Computed values

Si(111), with one H on each top Si atom, etch step (*Si)SiF3 + HF(g) → *SiH + SiF4(g) (HF breaking the last Si-Si back bond), 1.15 nm² cell
functional: transition-state theory on HSE06-D3(BJ)//r2SCAN+rVV10
remark: r2SCAN+rVV10 missed its lab check on barriers
log10 of the rate of crossing the barrier in s⁻¹ (from the gas at 1 Torr, per free site, 25 °C): -20.4
log10 of the rate of crossing the barrier in s⁻¹ (from the gas at 1 Torr, per free site, 250 °C): -10.6
log10 of the rate of crossing the barrier in s⁻¹ (from the gas at 1 Torr, per free site, 600 °C): -5.3
log10 of the rate constant of crossing the barrier in s⁻¹ (from the adsorbed state, 25 °C): -14.0
log10 of the rate constant of crossing the barrier in s⁻¹ (from the adsorbed state, 250 °C): -3.2